Computed values

Na2O6TeZn2 (space group C2/m, no. 12) | DFT (r2SCAN) | energy separation ΔE to the next valence band: 0.27 eV
Au5SnGe (gold tin germanide) (space group P4/mmm, no. 123) | DFT (r2SCAN) | 5d orbital population per Au atom (occupied states): 9.7 | centre of gravity of the occupied Au 5d states with respect to the Fermi energy: -4.61 eV | 5s orbital population per Sn atom (occupied states): 1.7 | centre of gravity of the occupied Sn 5s states with respect to the Fermi energy: -7.00 eV | 5p orbital population per Sn atom (occupied states): 2.8 | centre of gravity of the occupied Sn 5p states with respect to the Fermi energy: -3.96 eV
Ba2MnAs2 (barium manganese arsenide) (space group Ibam, no. 72) | r2SCAN+rVV10 | 4p orbital population per As atom (occupied states): 4.8 | As 4p-band center vs. VBM (occupied states): -1.58 eV
V2O5 (vanadium oxide) (space group P2_1/c, no. 14) | r2SCAN+rVV10 | calculated direct band gap deformation potential ∂Eg,dir/∂ln V: -0.59 eV | B: 17.4 GPa [measured: V2O5 (Pmmn): bulk modulus 50 GPa]
intermetallic Ca6Cu2Zn (space group Immm, no. 71) | DFT (r2SCAN) | ⟨q_Bader⟩(Cu): -1.84 e | ⟨q_Bader⟩(Zn): -2.31 e
KAgPuBr5 (potassium silver plutonium bromide) (space group C2/c, no. 15) | r2SCAN+U | average volume of potassium atoms by Bader partitioning: 24.2 Å³ | average volume of silver atoms by Bader partitioning: 25.0 Å³ | average volume of plutonium atoms by Bader partitioning: 21.8 Å³ | average volume of bromine atoms by Bader partitioning: 42.3 Å³
intermetallic Au7Al3 (space group P6_3mc, no. 186) | DFT (r2SCAN) | reflectance at 450 nm: 65 % | reflectance at 550 nm: 64 % | reflectance at 633 nm: 66 % | reflectance at 650 nm: 67 %
Na2CuHgBr6 (sodium copper mercury bromide) (space group P1, no. 1) | r2SCAN+U+rVV10 | calculated direct band gap: 1.04 eV | calculated band gap including spin-orbit coupling: 0.95 eV
ZrFeSi (zirconium iron silicide) (space group P4/nmm, no. 129) | DFT (r2SCAN) | cell volume per atom: 16 Å³/atom
intermetallic Y2CuAl3 (space group P3m1, no. 156) | DFT (r2SCAN) | intraband plasma frequency: 2.94 eV | √⟨v_F²⟩: 4.32 ×10⁵ m/s | figure of merit ρ0λ: 27.4 ×10⁻¹⁶ Ω m² | minimum plasma energy ħω_p: 1.56 eV | plasma frequency along the direction where it is highest: 3.43 eV | ρλ product along the best axis: 21.0 ×10⁻¹⁶ Ω m²
SrMoF5 (strontium molybdenum fluoride) (space group C2/c, no. 15) | r2SCAN+U | average volume of strontium atoms by Bader partitioning: 17.1 Å³ | average volume of molybdenum atoms by Bader partitioning: 13.3 Å³ | average volume of fluorine atoms by Bader partitioning: 17.2 Å³
AcCu2GeSi (space group I4mm, no. 107) | DFT (r2SCAN) | ρλ along the worst axis: 16.6 ×10⁻¹⁶ Ω m²